1. Li2PbO3 (C2/c): r²SCAN lowest zone-center optical phonon frequency (negative if imaginary) 59.23 cm⁻¹, average κL at 300 K 6.131 W/(m K), direction-averaged lattice contribution to the thermal conductivity at 300 K with every element isotopically pure 6.151 W/(m K)
2. orthorhombic B2NiY (Amm2): HSE lowest zone-center optical phonon frequency (negative if imaginary) 144.4 cm⁻¹
3. InGaS3 (Cmc21), -3% uniaxial strain along [100]: HSE06+D3(BJ) lowest zone-center optical phonon frequency (negative if imaginary) 43.35 cm⁻¹
4. monoclinic CaK2S4Sn (P2/m): BEEF-vdW lowest zone-center optical phonon frequency (negative if imaginary) 55.86 cm⁻¹
5. CuBS2 (I-42d), +2% biaxial strain in the (110) plane: r²SCAN lowest zone-center optical phonon frequency (negative if imaginary) 97.97 cm⁻¹, one-third of the trace of the high-frequency dielectric tensor 7.766, directionally averaged long-wavelength refractive index 2.787
6. tetragonal AlCaMgZn2 (I-4m2), under biaxial strain of +1.5% in the (001) plane: HSE lowest zone-center optical phonon frequency (negative if imaginary) 100.1 cm⁻¹
7. orthorhombic As2BaCu4 (Cmmm), pressure: 5 GPa: r²SCAN lowest zone-center optical phonon frequency (negative if imaginary) 43.69 cm⁻¹
8. tetragonal ordered LaRuSi0.75Ge0.25 (I4mm), pressure: 0.5 GPa: GGA-PBEsol lowest zone-center optical phonon frequency (negative if imaginary) 85.50 cm⁻¹
9. tetragonal RhSnSr (P4/nmm): rev-vdW-DF2 lowest zone-center optical phonon frequency (negative if imaginary) 72.00 cm⁻¹
10. tetragonal AgCuPtZn (P4mm): GGA-PBEsol lowest zone-center optical phonon frequency (negative if imaginary) 96.73 cm⁻¹, phonon contribution to the basal-plane electrical resistivity at 300 K 4.968 uOhm cm, phonon-limited resistivity along the c axis at 300 K 4.441 uOhm cm, EPC constant λ 0.198, average distance an electron travels between collisions at 300 K 22.78 nm
11. rhombohedral Ca2Cu3Sb (R-3m): GGA-PBEsol lowest zone-center optical phonon frequency (negative if imaginary) 99.02 cm⁻¹, phonon contribution to the basal-plane electrical resistivity at 300 K 40.60 uOhm cm, phonon-limited resistivity along the c axis at 300 K 15.92 uOhm cm, EPC constant λ 0.376, average distance an electron travels between collisions at 300 K 6.444 nm
12. orthorhombic SnTi5 (Cmmm): GGA-PBEsol lowest zone-center optical phonon frequency (negative if imaginary) 137.4 cm⁻¹